compound; symmetry; method; net magnetic moment [μB per atom]
Ru2Ni2GeSi; P4mm; LAK; 0.60